Computed values

When triclinic CNTS in P1, no. 1 is calculated with r2SCAN meta-GGA, the formation energy is -0.44 eV/atom.